Formula	Symmetry	System	Theory	Remark	Result
MgAl4	P-1	(010) surface, 4.7 Å film	DFT-PBEsol	-	mean distance to the nearest neighbour 2.785 Å; distance between the film's outermost nuclei 3.773 Å; shortest distance between two atoms 2.757 Å
RuNiSi₄ (101) surface	P4/mmm	12.8 Å thick film	DFT-PBE	-	mean distance to the nearest neighbour 2.328 Å; distance between the film's outermost nuclei 10.84 Å; shortest distance between two atoms 2.277 Å
Ni₂GeSi	-	(100) thin film, about 9 Å thick, with titanium in place of the outermost germanium	DFT-PBEsol	-	mean distance to the nearest neighbour 2.335 Å; height between the outermost atoms 7.857 Å; distance from a replaced site to the nearest atom of the rest of the film 2.476 Å
PtNiGeSi (110) surface	Pmm2	9.5 Å thick film	DFT-PBEsol	-	mean distance to the nearest neighbour 2.357 Å; distance between the film's outermost nuclei 7.368 Å; shortest distance between two atoms 2.275 Å
CsCNS (100) surface	Pnma	7.9 Å thick film	DFT (r2SCAN)	-	mean distance to the nearest neighbour 1.795 Å; distance between the film's outermost nuclei 7.594 Å; shortest distance between two atoms 1.185 Å
Ag₂GaAlO₄ (11-20) surface	P-3m1	4.5 Å thick film	DFT-PBE	-	mean distance to the nearest neighbour 1.904 Å; distance between the film's outermost nuclei 3.168 Å; shortest distance between two atoms 1.769 Å
WMoSi₄ (110) surface	P4/mmm	4.5 Å thick film	DFT (r2SCAN)	-	mean distance to the nearest neighbour 2.518 Å; distance between the film's outermost nuclei 2.610 Å; shortest distance between two atoms 2.496 Å
TaWN₂ (010) surface	Pmc2₁	11.7 Å thick film	DFT-PBE	-	mean distance to the nearest neighbour 2.169 Å; distance between the film's outermost nuclei 9.977 Å; shortest distance between two atoms 2.100 Å
SnSSe	C2/m	sheet, 2 layers	PBE+D3(BJ)	-	mean distance to the nearest neighbour 2.626 Å; height between the outermost atoms 9.190 Å; mean spacing of the layers 5.943 Å
TiTaSi₄ (010) surface	Amm2	7.1 Å thick film	DFT-PBEsol	-	mean distance to the nearest neighbour 2.466 Å; distance between the film's outermost nuclei 5.804 Å; shortest distance between two atoms 2.367 Å
WMn₂Sn (110) surface	Fm-3m	4.3 Å thick film	DFT-PBE	doubtful	mean distance to the nearest neighbour 2.455 Å; distance between the film's outermost nuclei 3.049 Å; shortest distance between two atoms 2.357 Å
Fe₂SeTe (11-20) surface	P-6m2	6.0 Å thick film	DFT-PBE	-	mean distance to the nearest neighbour 2.341 Å; distance between the film's outermost nuclei 6.178 Å; shortest distance between two atoms 2.201 Å
MoFeP (010) surface	Pnma	3.6 Å thick film	DFT-PBEsol	doubtful	mean distance to the nearest neighbour 2.326 Å; distance between the film's outermost nuclei 2.456 Å; shortest distance between two atoms 2.303 Å
Pb₆SSe₅ (010) surface	C2/m	6.6 Å thick film	DFT-PBE	-	mean distance to the nearest neighbour 2.991 Å; distance between the film's outermost nuclei 4.233 Å; shortest distance between two atoms 2.922 Å
dimolybdenum nitride (Mo₂N)	R-3m	(10-11)-oriented surface, 7.4 Å thick film	DFT-PBEsol	-	mean distance to the nearest neighbour 2.075 Å; distance between the film's outermost nuclei 5.621 Å; shortest distance between two atoms 2.034 Å
V₂ZnAl (110) surface	P4/mmm	3.7 Å thick film	DFT-PBEsol	-	mean distance to the nearest neighbour 2.512 Å; distance between the film's outermost nuclei 2.053 Å; shortest distance between two atoms 2.433 Å